Task: estimate the PET-OMat-S (machine-learned potential) result for SnGe4Pb [P3m1].
Answer: formation energy 0.14 eV per atom

Q: What does PBE give for ordered PbZr0.5Ti0.5O3 [Pmm2] (started as Pmm2)?
A: The formation energy is -2.41 eV per atom.